Simulation summary

| Crystal | Symmetry | Theory | Remark | Calculated VBM–CBM gap [eV] |
|---|---|---|---|---|
| samarium oxybromide | P4/nmm, No. 129 | hybrid DFT (HSE06) | 4f levels left out | 5.59 |
| PbCm2Br2 | P-3m1, No. 164 | hybrid DFT (HSE06) | - | 0.36 |
| CaYbBr4 | Cmmm | hybrid DFT (HSE06) | - | 3.35 |
| Na5Hf2F13 | C2/m | hybrid DFT (HSE06) | - | 9.02 |
| Sr2ZrGeS5 | Cmc21 | hybrid DFT (HSE06) | - | 0.79 |
| UTiF7 | P21 | hybrid DFT (HSE06) | - | 2.34 |
| Ga2SrI6 | R3, No. 146 | hybrid DFT (HSE06) | - | 3.40 |
| Ag2CaO4 | Pbcm, No. 57 | hybrid DFT (HSE06) | - | 2.21 |
| Bi2CaSr3O9 | P-1, No. 2 | hybrid DFT (HSE06) | - | 2.26 |
| AuAgLaGe2 | I-4m2, No. 119 | DFT (r2SCAN) | - | 0.00 |
| PuAgCsCl5 | C2/c, No. 15 | hybrid DFT (HSE06) | - | 3.46 |
| In2Tl3KBr6 | C2/m, No. 12 | hybrid DFT (HSE06) | - | 2.59 |
| C13H16BF2NO3 | P1 | hybrid DFT (HSE06) | - | 3.18 |
| K2Zn3SnP4 | Cm | DFT (r2SCAN) | - | 0.46 |
| ZrY2Cs3Te6 | C2/m, No. 12 | hybrid DFT (HSE06) | - | 0.53 |
| potassium tetrafluorozincate | I4/mmm, No. 139 | hybrid DFT (HSE06) | - | 6.80 |